We ran PBEsol on the band of the C-C stretch of CH3 bonded to C (mixed with the torsion of OH bonded to Si; the lower in wavenumber of 2 such; one mode per cell) at the reacting site after the step O-HfCl3* + tBuOH → O-HfCl2(OtBu)* + HCl (earlier: HfCl4 binds at O-H and loses Cl as HCl) on OH-terminated α-cristobalite SiO₂(101) with 4.9 single Si-OH groups per nm² (1.6 nm² surface cell) (remark: not checked against measurements; the product may have lower forms; rough, from few k-points) and found that its absolute IR intensity A per cell (E ∥ surface, both directions summed) is 30 km/mol. We ran r²SCAN+rVV10 on the band of the wag of H bonded to Ge and Si (mixed with the torsion of GeH2 bonded to Ge; one mode per cell) at the reacting site after the step Ge2H6(g) → Ge2H5* + H* (at neighbouring atoms of two dimers in one row (bare Si and bare Ge)) on clean Si(001)-(2×1) surface (2.4 nm² surface cell) (remark: not checked against measurements; the product may have lower forms) and found that its infrared intensity I⊥ (per cell, field perpendicular to the surface plane) is 0.0 km/mol. When the band of the bend of NH bonded to two Si (mixed with the rock of BH2 bonded to B and N; the 3rd highest in wavenumber of 3 such; one mode per cell) at the reacting site after the step N-H* + B2H6 → N-B2H5* + H2 on β-Si3N4(0001) with 6.0 NH2 and 6.0 NH per nm² (1.5 nm² cell) is calculated with rev-vdW-DF2 (remark: not checked against measurements; the product may have lower forms), the infrared intensity I⊥ (per cell, field perpendicular to the surface plane) is 4.3 km/mol. We ran PBEsol on the band of the rock of CH3 bonded to N (the higher in wavenumber of 2 such; one mode per cell) at the reacting site after the step SiMe3(NMe2) → SiMe3* + NMe2* on bare monoclinic HfO2(-111) (1.3 nm² cell) (remark: not checked against measurements; the product may have lower forms; rough, from few k-points) and found that its absolute IR intensity A per cell (E ∥ surface, both directions summed) is 3.6 km/mol. When the band of the O-H stretch of weakly hydrogen-bonded OH bonded to Al (one mode per cell) at the reacting site after the step O-H* + HfCl4 → O-HfCl3* + HCl on hydroxylated α-Al2O3(1-102), with 4.1 terminal OH and 4.1 bridging OH per nm² (1.2 nm² cell) is calculated with rev-vdW-DF2 (remark: not checked against measurements; the product may have lower forms), the infrared intensity I⊥ (per cell, field perpendicular to the surface plane) is 12 km/mol. We ran PBEsol on the band of the C-H stretch of CH3 bonded to Mo and Si (the 3rd highest in wavenumber of 3 such; one mode per cell) at the reacting site before the step F* + SiMe3* → SiMe3F (earlier: SiMe3F dissociates at its bond to F) on clean (110) surface of molybdenum (1.1 nm² surface cell) (remark: not checked against measurements) and found that its infrared intensity I⊥ (per cell, field perpendicular to the surface plane) is 0.2 km/mol. We ran PBEsol on the band of the skeletal bend at W bonded to five F and three Ru (mixed with the Ru-F stretch of F bonded to Ru and W; the lower in wavenumber of 2 such; one mode per cell) at the reacting site before the step WF5* → WF4* + F* (earlier: WF6 dissociates at its bond to F) on clean (0001) surface of ruthenium (1.0 nm² surface cell) (remark: not checked against measurements) and found that its infrared intensity I⊥ (per cell, field perpendicular to the surface plane) is 10 km/mol.